Calculated properties

A tungsten interstitial defect (W_i) in 4H-carborundum (4H polytype, neutral charge state, defect concentration 1 × 10²⁰ cm⁻³) was studied in r²SCAN + T-matrix and Boltzmann transport (remark: this method missed its lab check), where its average phonon-defect relaxation rate 1/τ at 2 THz, force-constant change only equals 0.20 ns⁻¹, its average phonon-defect relaxation rate 1/τ at 3 THz, force-constant change only equals 1.2 ns⁻¹, its average phonon-defect relaxation rate 1/τ at 4 THz, force-constant change only equals 5.2 ns⁻¹, its average phonon-defect relaxation rate 1/τ at 6 THz, force-constant change only equals 130 ns⁻¹, its average phonon-defect relaxation rate 1/τ at 8 THz, force-constant change only equals 180 ns⁻¹ and its average phonon-defect relaxation rate 1/τ at 12 THz, force-constant change only equals 210 ns⁻¹.